Computed values

Within r²SCAN+rVV10, tin monoxide (001) (P4/nmm) on top of magnesium silicon arsenide (001) (I-42d) is found to have an interfacial work of separation of 0.423 J m⁻², a d_min (film–substrate) of 2.50 Å and an interface dipole potential step ΔV of -0.877 eV.

tin(100) (I4_1/amd) on top of titanium aluminide (101) (P4/mmm), fit 2 was studied in r²SCAN+rVV10, where its interfacial work of separation equals 2.22 J m⁻², its d_min (film–substrate) equals 2.76 Å and its contact potential difference Φ(film) − Φ(substrate) equals -0.164 eV.

Within r²SCAN, AuMn/hafnium oxide (remark: a learned potential made the glass) is found to have a vacuum work function of the electrode cleaved from the insulator of 4.64 eV and a rigid work of separation of 0.832 J m⁻².

Within r²SCAN+rVV10, silver(111) (Fm-3m) on top of tellurium(10-10) (P3_121) is found to have a d_min (film–substrate) of 2.65 Å and an interface dipole potential step ΔV of 0.0919 eV.

Within DD-r²SCANH with spin-orbit coupling, barium zirconium nitride (BaZrN2) (P4/nmm) is found to have a DD-r2SCANH minimum direct gap minus fundamental gap of 0.00 eV.

praseodymium oxyiodide (001) (P4/nmm) on top of indium phosphide (100) (F-43m) was studied in r²SCAN+rVV10, where its interfacial work of separation equals 0.341 J m⁻², its d_min (film–substrate) equals 3.39 Å and its interface dipole potential step ΔV equals -0.416 eV.

titanium disilicide (010) (Cmcm) on top of magnesium orthosilicate (100) (Pnma) was studied in r²SCAN+rVV10, where its d_min (film–substrate) equals 2.17 Å and its interface dipole potential step ΔV equals 1.76 eV.

Ba3SnO(110) (Pm-3m) on top of ScAlN2(110) (Pmc2_1) [wurtzite (10-10)] was studied in r²SCAN+rVV10, where its d_min (film–substrate) equals 1.98 Å and its interface dipole potential step ΔV equals -0.300 eV.